SevenNet-l3i5 (machine-learned potential) predicts that Nb₄Ag (space group #139) (remark: doubtful: it relaxed to a cell whose proportions differ from the given one's by over 8%) has an elastic tensor component C44 of 49.82 GPa.
optB88-vdW gives cubic perovskite yttrium orthoaluminate an elastic tensor component C44 of 154.9 GPa.
GGA-PBE gives BaHgS2 (space group R-3m) an elastic tensor component C44 of -0.58 GPa.
MACE-MPA-0 (machine-learned potential) predicts that GeSb₂O₆ (space group #162) has an elastic tensor component C44 of 32.10 GPa, a Poisson's ratio (Voigt–Reuss–Hill average) of 0.283, a longitudinal sound velocity vl (polycrystalline) of 5.173 km/s, a transverse sound velocity vt of the polycrystalline aggregate of 2.844 km/s and a Debye temperature ΘD from the average sound velocity of 391.2 K.